Calculated properties

We ran PET-OMAD-S (machine-learned potential) on Tl2In2Br5Cl (P1) and found that its volume per atom is 35 Å³ per atom.